First-principles data

| crystal | space group | functional | total magnetic moment per atom [μB/atom] |
|---|---|---|---|
| tetragonal thallium indium diselenide | No. 140 | r²SCAN+rVV10 | 0.00 |